DFT results

DFT (r2SCAN) gives Fe$_{3}$Si [Pm$\bar{3}$m] a largest atomic magnetic moment of 2.65 μ_B, a magnetic polarization J of 1.90 T, an absolute spin polarisation at the Fermi level of 5 % and an energy gain of the FM state over the most stable alternative spin configuration of 131 meV per magnetic atom. When Fe3Si (Cu2MnAl type, Fm-3m) is measured, the ordered moment is 2.15 μB (for Fe, Fe II site). When Fe3Si (Fm-3m) is measured, the saturation magnetisation is 1.24 T.

r²SCAN+U gives FeNi$_{4}$Li$_{4}$O$_{9}$ [C2/m] a largest atomic magnetic moment of 3.94 μ_B, a magnetic polarization J of 0.76 T, an absolute spin polarisation at the Fermi level of 100 % and an energy gain of the FM state over the most stable alternative spin configuration of 7 meV per magnetic atom.

DFT (PBEsol) predicts that AlCe$_{3}$N [Pm$\bar{3}$m] has a largest atomic magnetic moment of 0.52 μ_B, a magnetic polarization J of 0.22 T, an absolute spin polarisation at the Fermi level of 33 % and an energy gain of the FM state over the most stable alternative spin configuration of 14 meV per magnetic atom.

DFT (r2SCAN) gives In$_{3}$Ti$_{9}$H$_{2}$ [R3m] (remark: the magnetic order is undecided) a largest atomic magnetic moment of 0.11 μ_B, a magnetic polarization J of 0.06 T, an absolute spin polarisation at the Fermi level of 28 % and an energy gain of the FM state over the most stable alternative spin configuration of 3.4 meV per magnetic atom.